Calculations on AsNbO₄ (space group Pmn2₁) (under uniaxial strain of -1.2% in the [001] direction) with PBE+D3(BJ) yield a total energy per atom referenced to zero strain of 0.534 meV per atom and a stress along the uniaxial loading direction (positive for tension) of -0.607 GPa.
Calculations on silicon carbide (space group Imm2) (ε_biax = -4.5% in the (001) plane, all other strains zero) with PBE yield a total energy per atom referenced to zero strain of 67.05 meV per atom and an average of the two in-plane principal stresses (tension taken as positive) of -23.16 GPa.
Calculations on β-sodium bisulfate ([100]–[010] shear strain: +1.2%) with MACE-MPA-0+D3(BJ) (machine-learned potential) yield a total energy per atom referenced to zero strain of 0.123 meV per atom and a shearing stress (τ) of 0.275 GPa.
Calculations on Sc2InAl2N5 (space group R-3m) (-2.4% biaxial strain in the (11-20) plane) with PET-MAD-S 1.6 (machine-learned potential) yield a total energy per atom referenced to zero strain of 19.35 meV per atom and an average of the two in-plane principal stresses (tension taken as positive) of -13.06 GPa.
Calculations on ordered Ga₀.₅Al₀.₅Bi (space group P3m1) (-4.5% strain along [0001], no Poisson relaxation) with PET-OMat-S (machine-learned potential) yield a total energy per atom referenced to zero strain of 16.37 meV per atom and a stress along the uniaxial loading direction (positive for tension) of -3.562 GPa.
Calculations on AgLiClBr (space group P3m1) (+3% (10-10) biaxial strain) with PBE+D3(BJ) yield a total energy per atom referenced to zero strain of 3.540 meV per atom and an average of the two in-plane principal stresses (tension taken as positive) of 0.795 GPa.
Calculations on La₂PbS₄ (space group I-42d) (under uniaxial strain of -3% in the [110] direction) with PET-MAD-S 1.6+D3(BJ) (machine-learned potential) yield a total energy per atom referenced to zero strain of 3.755 meV per atom and a stress along the uniaxial loading direction (positive for tension) of -1.677 GPa.
Calculations on rutile MgF2 (space group P42/mnm) (-0.8% uniaxial strain along [110]) with PET-OMAD-S (machine-learned potential) yield a total energy per atom referenced to zero strain of 0.409 meV per atom and a stress along the uniaxial loading direction (positive for tension) of -1.517 GPa.
With CHGNet 0.3.0 (machine-learned potential), we obtain for TiTaNbC₃ (space group I4mm) (-1.6% (001) biaxial strain) a total energy per atom referenced to zero strain of 7.111 meV per atom and an average of the two in-plane principal stresses (tension taken as positive) of -6.869 GPa.
Calculations on LaAgOS (space group P3m1) (+6.75% shear strain between [1-100] and [0001]) with PBE yield a total energy per atom referenced to zero strain of 2.903 meV per atom and a shearing stress (τ) of 0.615 GPa.
With PET-OMAD-S (machine-learned potential), we obtain for Ti₅MoIr₆ (space group Pm) (+1.5% (010) biaxial strain) a total energy per atom referenced to zero strain of 6.746 meV per atom and an average of the two in-plane principal stresses (tension taken as positive) of 4.769 GPa.
With r2SCAN, we obtain for half-Heusler ScAuSn (space group F-43m) (under uniaxial strain of -1.5% in the [001] direction) a total energy per atom referenced to zero strain of 1.640 meV per atom and a stress along the uniaxial loading direction (positive for tension) of -1.572 GPa.
Calculations on Hf₂TiS₆ (space group C2/m) (-2% (001) biaxial strain) with PBE+D3(BJ) yield a total energy per atom referenced to zero strain of 9.631 meV per atom and an average of the two in-plane principal stresses (tension taken as positive) of -3.756 GPa.
With SevenNet-0 (machine-learned potential), we obtain for CaCdCo₄O₈ (space group F-43m) (-2% (001) biaxial strain) a total energy per atom referenced to zero strain of 1.143 meV per atom and an average of the two in-plane principal stresses (tension taken as positive) of -0.900 GPa.
With GFN1-xTB (tight binding), we obtain for In₃P₂As (space group P3m1) (+1.5% (0001) biaxial strain) a total energy per atom referenced to zero strain of 3.951 meV per atom and an average of the two in-plane principal stresses (tension taken as positive) of 1.547 GPa.
With SevenNet-l3i5 (machine-learned potential), we obtain for ZrGe₂SiO₈ (space group C2) (+3% (001) biaxial strain) a total energy per atom referenced to zero strain of 2.601 meV per atom and an average of the two in-plane principal stresses (tension taken as positive) of 0.746 GPa.